{"formula": "rhombohedral BaTiO3", "sg": "R3m", "case": "B on O's site", "xc": "DFT-HSE06", "remark": "this charge state isn't settled", "nearest-neighbour B–Ti distance, charge state -3 [Å]": 1.96, "B off-site displacement, q = -3 [Å]": 0.06}